Q: What does r²SCAN give for a neutral Cd vacancy (3-fold site) in RbCd4As3 (space group R-3m) (32-atom cell)?
A: The DOS within ~0.4 eV of E$_{F}$ is 0.224 states/eV per atom.